DFT results

amorphous InGaZnO4 (a-InGaZnO4), O atom (bonded to 1 In and 3 Ga; 3.15 Å from the defect) at an O vacancy (charge 0; the missing O was bonded to 2 Ga and 1 Zn; nearest metals Ga at 1.6 Å, Zn at 1.6 Å, Ga at 1.7 Å, Zn at 3.1 Å and In at 3.3 Å) / DFT (r2SCAN) (remark: such values missed their lab check; a learned potential made the glass) / ¹⁷O quadrupole coupling C_Q (eQV_zz/h) 2.96 MHz / asymmetry ηQ of the quadrupole coupling tensor 0.65